[r2SCAN] YRuGeSi (P21/m, no. 11): stiffness coefficient c44 = 60.9 GPa, stiffness coefficient c55 = 40.3 GPa, stiffness coefficient c66 = 71.8 GPa, stiffness coefficient c15 = -15.4 GPa, stiffness coefficient c25 = 14.2 GPa, stiffness coefficient c35 = -24.8 GPa
[r2SCAN+U] Fe2ScO2(BO3) (Pbam, no. 55): stiffness coefficient c44 = 33.7 GPa, stiffness coefficient c55 = 51.8 GPa, stiffness coefficient c66 = 80.2 GPa
[r2SCAN] Y2GaAl3 (Pmm2, no. 25): stiffness coefficient c44 = 73.2 GPa, stiffness coefficient c55 = 79.5 GPa, stiffness coefficient c66 = 79.9 GPa
[r2SCAN+rVV10] LaY2ScBi4 (P2/m, no. 10): stiffness coefficient c46 = 18.2 GPa